Q: What does DFT-HSE06 give for HfPt in P2_1/m, monoclinic?
A: The DOS near EF (about ±0.2 eV) is 0.401 states/eV per atom and the average band velocity magnitude at EF is 4.379 10⁵ m/s.

Task: estimate the SCAN result for CoPdCu2In in P3m1 (on the lattice of CoPdAu2In).
Answer: DOS near EF (about ±0.2 eV) 0.512 states/eV per atom, degree of spin polarisation around EF -22.07 % and highest spin magnetic moment among all atomic sites 2.047 μB

Task: estimate the DFT-PBEsol result for Rb2HfCl6 in P-3m1, trigonal (lattice fixed to that of Rb2TiCl6).
Answer: εs 8

Task: estimate the MS1 result for BeAg2SnS4 in I-42m, tetragonal.
Answer: hole effective mass (harmonic mean over directions) 0.385 mₑ

Q: What does DFT-r2SCAN give for VCrIr3Co3 in P-6m2, hexagonal (remark: doubtful: two programs disagree under PBEsol)?
A: The magnetic moment per atom is 0.3 Bohr magnetons per atom.

Q: What does DFT-PBEsol give for Ba2N in P4/nmm (on the lattice of Ba2O)?
A: The DOS near EF (about ±0.2 eV) is 0.632 states/eV per atom, the Drude plasma energy ħω_p averaged over directions is 2.241 eV, the basal-plane Drude plasma energy ħω_p is 2.668 eV, the Drude plasma frequency for light polarized along c is 0.911 eV, the directionally averaged resistivity–mean free path product is 35.56 10⁻¹⁶ Ω m² and the ρλ perpendicular to the c-axis is 25.29 10⁻¹⁶ Ω m².

Q: What does PET-OMAD-S (machine-learned potential) give for TaIrSn in F-43m (remark: without LO-TO splitting)?
A: The maximum zone-center phonon frequency (no LO-TO splitting) is 194 cm-1.

Q: What does DFT-r2SCAN give for Cs5CuSbAs in R3m, rhombohedral?
A: The hole effective mass (harmonic mean over directions) is 0.926 mₑ, the maximum zone-centre phonon frequency ω_max of the modelled cell is 257.7 cm-1 and the ΔH_mix relative to Cs5CuSb2 (R-3m) and Cs5CuAs2 (R-3m) is 0.077 meV/atom.